First-principles data

HSE06 ΔSCF on r²SCAN geometries gives an O atom (of a hydroxyl; neighbours In at 2.27 Å (which has 5 O), In at 2.31 Å (6 O), In at 2.31 Å (5 O); H at 0.997 Å; 1.0 Å from the defect) at interstitial H (charge -1; as a hydroxyl; nearest metals In at 2.6 Å, In at 2.6 Å, Ga at 2.7 Å, Ga at 2.8 Å and In at 2.8 Å) in low-density amorphous structure of InGaZnO4 at 5.24 grams per cubic centimetre (remark: a learned potential made the glass; metals trap two of the electrons, and in HSE06 such forms are almost never as stable as charge +1; without the cell's charged background, about 0.2 eV higher per unit of positive charge) an O 1s XPS binding energy shift vs. the mean over O atoms in the defect-free film of 1.15 eV.

HSE06 ΔSCF gives an O atom (bonded to 1 Ga at 1.83 Å, 1 Zn at 2.03 Å and 1 In at 2.15 Å; 2.7 Å from the defect's centre; 3.9 Å into the amorphous InGaZnO4 from the interface) at an O vacancy with added H (charge +3; 1.8 Å into the amorphous InGaZnO4 from the interface) in a stack of a-SiO2/a-InGaZnO4 stack (remark: atoms' shifts narrowly missed their lab check; one small model of the interface; includes a wider rearrangement of the stack; atoms move off their sites; the passivant doesn't stay bonded at the defect) a core-level shift (CLS) of O 1s from its mean binding energy inside the pristine (defect-free) amorphous InGaZnO4 of 0.52 eV.

PBEsol ΔSCF on HSE06 geometries predicts that an O atom (bonded to 2 Si at 1.63 to 1.64 Å with an angle of 146°; at the Si/SiO2 interface at the channel's upper face) in a stack of Al-doped HfO2/SiO2 bilayer on the Si(001) substrate (remark: atoms' shifts narrowly missed their lab check; one small model of the interface) has an O 1s core-level shift relative to the mean binding energy inside the amorphous SiO2 on the channel's top face of -1.08 eV, an initial-state (IS) core-level shift ΔE_IS of O 1s, with the mean binding energy inside the amorphous SiO2 on the channel's top face taken as zero of 0.00 eV and a screening contribution to the O 1s binding-energy shift, referenced to the average inside the amorphous SiO2 on top of the channel of -1.08 eV.

PBEsol ΔSCF on r²SCAN+rVV10 geometries gives an O atom (in CHO2; bonded to C, and to Hf of the surface) of reacted HCOOH (split into CHO2 (on Hf) and H (on O)) on hydroxylated monoclinic HfO2(-111), with 2.3 terminal OH, 2.3 bridging OH and 2.3 H2O per nm² (coverage 0.76 per nm²) (remark: not checked against measurements; other products may be lower) a chemical shift ΔE_b of the oxygen 1s binding energy relative to oxygen bonded to carbon in HCOOH vapour of -1.96 eV.

PBEsol ΔSCF on HSE06 geometries gives an O atom (bonded to 1 Al at 1.77 Å and 2 In at 2.07 to 2.10 Å; 0.3 Å into the InP from the interface) in a stack of Al2O3 on In-terminated InP(001) (remark: atoms' shifts narrowly missed their lab check; one small model of the interface; includes this model's interface dipole) a core-level shift (CLS) of O 1s from its mean binding energy at interior sites of the amorphous Al2O3 of -1.22 eV, an initial-state O 1s core-level shift with respect to the average line position inside the a-Al2O3 of -0.13 eV and an O 1s binding-energy shift due to final-state effects (reference: average line inside the amorphous Al2O3 film) of -1.09 eV.

RPBE ΔSCF on r²SCAN+rVV10 geometries gives an O atom (bonded to H and C, and to Ru of the surface) of intact adsorbed iPrOH on pristine RuAl (110) facet (adsorbed at a surface density of 1.00 × 10¹⁴ per cm²) (remark: not checked against measurements) a core-level O 1s binding-energy shift (relative to O bonded to H and C in gaseous iPrOH, after adding the adsorbate-free surface's work function) of -0.80 eV.

HSE06 ΔSCF on r²SCAN geometries predicts that a S atom occupying an O lattice site in baddeleyite (ZrO2) (charge +2, on the O site with 3 Zr at 2.05 to 2.16 Å, atom: O with 1 S at 1.70 Å and 3 Zr at 2.18 to 2.28 Å, 1.7 Å from the defect) (remark: such values missed their lab check) has an O 1s BE shift referenced to the same crystallographic site in the pristine host of 2.62 eV and an O 1s XPS chemical shift vs. the mean of all oxygen sites in the defect-free crystal of 2.37 eV.

LAK ΔSCF on r²SCAN geometries predicts that an O atom (neighbours Ga at 1.81 Å (which has 4 O), Ga at 1.85 Å (4 O), Zn at 2.13 Å (4 O), In at 2.35 Å (6 O); 3.1 Å from the defect) at an O vacancy (charge +2; the missing O was bonded to 1 In, 1 Ga and 2 Zn; nearest metals Zn at 2.3 Å, Zn at 2.3 Å, Ga at 2.9 Å, Ga at 3.2 Å and In at 3.7 Å) in amorphous In-Ga-Zn oxide (In:Ga:Zn = 4:2:3) (remark: not checked against measurements; a learned potential made the glass; includes a lasting rearrangement of the glass; without the cell's charged background, about 0.2 eV higher per unit of positive charge) has an O 1s XPS binding energy shift vs. the mean over O atoms in the defect-free film of 1.26 eV.

HSE06 ΔSCF predicts that an O atom (bonded to 3 Al at 1.73 to 1.87 Å; 6.2 Å into the amorphous Al2O3 from the interface) in a stack of Al2O3 on Ga-terminated GaAs(001) (remark: atoms' shifts narrowly missed their lab check; one small model of the interface) has a core-level shift (CLS) of O 1s from its mean binding energy at interior sites of the amorphous Al2O3 of 0.05 eV.

HSE06 ΔSCF on r²SCAN geometries gives an O atom (neighbours Ga at 1.86 Å (which has 4 O), Ga at 1.88 Å (4 O), Ga at 1.88 Å (4 O); 2.98 Å from the defect) at an O vacancy holding one H (charge +1; as H on metal; the missing O was bonded to 1 In, 1 Ga and 1 Zn; nearest metals Zn at 1.8 Å, In at 2.2 Å, Ga at 2.7 Å, Zn at 3.3 Å and Zn at 3.7 Å) in amorphous oxide with a metal composition of In:Ga:Zn = 1:3:2 (remark: not checked against measurements; a learned potential made the glass; without the cell's charged background, about 0.2 eV higher per unit of positive charge) an O 1s XPS binding energy shift vs. the mean over O atoms in the defect-free film of 1.18 eV.

LAK ΔSCF on r²SCAN geometries predicts that an O atom (neighbours Zn at 1.82 Å (which has 3 O), In at 2.11 Å (6 O), In at 2.21 Å (5 O), In at 2.36 Å (5 O); 2.58 Å from the defect) at an O vacancy holding two H (charge 0; as two H on metals; the missing O was bonded to 3 In and 1 Zn; nearest metals In at 2.0 Å, In at 2.2 Å, In at 2.3 Å, Zn at 3.1 Å and Ga at 3.6 Å) in amorphous oxide with a metal composition of In:Ga:Zn = 2:1:1 (remark: not checked against measurements; a learned potential made the glass) has an O 1s XPS binding energy shift vs. the mean over O atoms in the defect-free film of 0.32 eV.

LAK ΔSCF on r²SCAN geometries predicts that the O atom (of those within 4 Å) whose 1s level changes most at an O vacancy holding one H (charge -1; with two electrons trapped on metals) in amorphous oxide with a metal composition of In:Ga:Zn = 1:2:1 (remark: not checked against measurements; a learned potential made the glass; without the cell's charged background, about 0.2 eV higher per unit of positive charge; some sites may ionize in a larger cell; some sites aren't minima in HSE06; some sites include a lasting rearrangement of the glass; most sites are probably less stable than at charge +1) has an O 1s BE shift vs. the defect-free film's O mean (average of 12 sites) of -0.30 eV, an O 1s core-level binding energy shift relative to the O average in the defect-free film (minimum over 12 sites) of -1.01 eV and a shift in O 1s core-electron binding energy (ΔCEBE) from the O average of the film without defects, maximum of 12 sites of 0.31 eV.

r²SCAN ΔSCF gives an O atom (neighbours Zn at 1.87 Å (which has 4 O), Zn at 1.89 Å (4 O), Zn at 1.89 Å (5 O); 1.98 Å from the defect) at an O vacancy (charge +2; the missing O was bonded to 1 Ga and 3 Zn; nearest metals Zn at 1.8 Å, Zn at 2.3 Å, Zn at 2.3 Å, Ga at 2.3 Å and Ga at 3.2 Å) in amorphous oxide with a metal composition of In:Ga:Zn = 1:1:4 (remark: not checked against measurements; a learned potential made the glass; includes a lasting rearrangement of the glass; without the cell's charged background, about 0.2 eV higher per unit of positive charge) an O 1s XPS binding energy shift vs. the mean over O atoms in the defect-free film of -0.69 eV.

PBEsol ΔSCF on HSE06 geometries gives an O atom (bonded to 3 Al at 1.75 to 1.85 Å; 7.1 Å into the amorphous Al2O3 from the interface) in a stack of Al2O3/Si(001) (remark: atoms' shifts narrowly missed their lab check; one small model of the interface) a core-level shift (CLS) of O 1s from its mean binding energy at interior sites of the amorphous Al2O3 of 0.39 eV, an initial-state O 1s core-level shift with respect to the average line position inside the a-Al2O3 of 0.28 eV and an O 1s binding-energy shift due to final-state effects (reference: average line inside the amorphous Al2O3 film) of 0.11 eV.

HSE06 ΔSCF on r²SCAN geometries predicts that an O atom (neighbours In at 2.08 Å (which has 6 O), In at 2.17 Å (6 O), In at 2.17 Å (5 O), In at 2.63 Å (5 O); 2.7 Å from the defect) at interstitial H (charge -1; as H on metal; nearest metals In at 1.8 Å, In at 2.0 Å, Ga at 2.8 Å, In at 3.0 Å and In at 3.6 Å) in indium gallium oxide (amorphous, 1 In per 2 Ga) (remark: not checked against measurements; a learned potential made the glass; usually not the lowest form at this charge; includes a lasting rearrangement of the glass; without the cell's charged background, about 0.2 eV higher per unit of positive charge) has an O 1s XPS binding energy shift vs. the mean over O atoms in the defect-free film of -0.98 eV.

r²SCAN ΔSCF gives the Zn self-interstitial in zincite (ZnO) (charge +2, atom: O with 5 Zn at 2.03 to 2.14 Å, 2.0 Å from the defect) (remark: such values missed their lab check) an O 1s XPS chemical shift relative to the defect-free host of 1.10 eV, an initial-state O 1s binding-energy shift with respect to the pristine crystal of 1.32 eV and a core-hole screening component of the oxygen 1s XPS chemical shift vs. the defect-free crystal of -0.22 eV.

HSE06 ΔSCF predicts that an O atom (bonded to 2 Si at 1.65 to 1.66 Å with an angle of 145°; 1.7 Å from the defect's centre; 0.1 Å into the Si from the Si/SiO2 interface at the channel's upper face) at a Si dangling bond (backed by two Si and one O) (charge 0; spin moment 1 μB; 0.6 Å into the Si from the Si/SiO2 interface at the channel's upper face) in a stack of Hf0.5Zr0.5O2/SiO2 bilayer on (001) silicon (remark: atoms' shifts narrowly missed their lab check; one small model of the interface; the mean of any spin-split line; includes this model's interface dipole) has a ΔE_B(O 1s) relative to the average inside the defect-free amorphous SiO2 on the upper channel surface of -1.16 eV.

HSE06 ΔSCF gives an O atom (bonded to 2 Si at 1.64 to 1.66 Å with an angle of 134°; 2.7 Å from the defect's centre; 3.1 Å into the amorphous SiO2 from the interface) at an O vacancy (charge 0; 5.3 Å into the amorphous SiO2 from the interface) in a stack of SiO2/Si(001) (remark: atoms' shifts narrowly missed their lab check; one small model of the interface) an O 1s binding energy shift with respect to the same atom without the defect of -0.33 eV.

r²SCAN ΔSCF predicts that an O atom (neighbours Zn at 1.94 Å (which has 4 O), In at 2.08 Å (5 O), In at 2.13 Å (5 O); 2.63 Å from the defect) at an O vacancy holding two H (charge 0; as two H on metals; the missing O was bonded to 4 In; nearest metals In at 1.9 Å, In at 2.2 Å, In at 2.4 Å, In at 2.4 Å and Ga at 3.4 Å) in amorphous oxide with a metal composition of In:Ga:Zn = 3:1:2 (remark: not checked against measurements; a learned potential made the glass) has an O 1s XPS binding energy shift vs. the mean over O atoms in the defect-free film of -0.64 eV.

PBEsol ΔSCF on r²SCAN+rVV10 geometries gives an O atom (in O2; bonded to O, and to Si of the surface) of reacted O3 (split into O (on Si) and O2 (on N and Si)) on bare β-Si3N4(0001) (coverage 0.67 per nm²) (remark: not checked against measurements; the surface is metastable, as it has a lower form; other products may be lower; less sure, as electrons probably drifted into a level that the hole pulls down) a core-level O 1s binding-energy shift (relative to O bonded to 2 O in gaseous O3) of -10.67 eV.

HSE06 ΔSCF gives an O atom (bonded to 2 Al at 1.79 to 1.92 Å and 1 Zr at 2.22 Å; 1.0 Å into the amorphous Al2O3 from the interface) in a stack of orthorhombic Hf0.5Zr0.5O2(100) on amorphous Al2O3 (remark: atoms' shifts narrowly missed their lab check; one small model of the interface; the alloy is an ordered stand-in; includes this model's interface dipole) an O 1s core-level shift (CLS) from the average BE inside the orthorhombic Hf0.5Zr0.5O2 layer of 0.06 eV.

HSE06 ΔSCF on r²SCAN geometries predicts that an O atom (neighbours Zn at 1.94 Å (which has 4 O), Zn at 2.10 Å (5 O), In at 2.18 Å (5 O), In at 2.30 Å (6 O)) in amorphous oxide with a metal composition of In:Ga:Zn = 1:1:2 (undefected host, quenched structure no. 3) (remark: not checked against measurements; a learned potential made the glass) has an O 1s XPS binding energy shift vs. the mean over O atoms in the defect-free film of -0.12 eV.

HSE06 ΔSCF gives an O atom (bonded to 3 Al at 1.80 to 1.91 Å; 1.9 Å from the defect's centre; 5.2 Å into the amorphous Al2O3 from the interface) at an O vacancy with added 2 F (charge 0; 5.6 Å into the amorphous Al2O3 from the interface) in a stack of amorphous Al2O3 on amorphous InGaZnO4 (remark: atoms' shifts narrowly missed their lab check; one small model of the interface) an O 1s binding energy shift with respect to the same atom without the defect of 0.59 eV.

HSE06 ΔSCF on r²SCAN+rVV10 geometries gives an O atom (in C8H11O2Si; bonded to C and Si; one of 2 alike) of reacted SiPh(OMe)3 (split into C8H11O2Si (on O) and CH3O (on Si)) on amorphous SiO2 after drying, with 1.4 free OH/nm² and exposed, strained Si centers (adsorbed at a surface density of 0.69 × 10¹⁴ per cm²) (remark: not checked against measurements; one small patch, and a learned potential made the glass; the surface is metastable, as it has a lower form; other products may be lower) a core-level O 1s binding-energy shift (relative to O bonded to C and Si in gaseous SiPh(OMe)3) of -0.84 eV.